Hf4CuGaC2 [P-6m2]
functional: GGA-PBEsol
frequency of the lowest Γ-point optical mode (negative values denote imaginary frequencies): 37.06 cm-1